First-principles data

At the hybrid DFT (HSE06) level, Mg2Cd2TeSe3 in C2 (remark: doubtful: it includes the strain energy of another functional's geometry) shows an energy relative to the composition-weighted average of MgCdTe2 and MgCdSe2 in their I-42d forms of 9.274 meV/atom.